DFT results

## Ta2Te8ICl (space group P1)
rev-vdW-DF2 results
energy of mixing from TaTe4I and TaTe4Cl in the P-1 structure: 4.934 meV/atom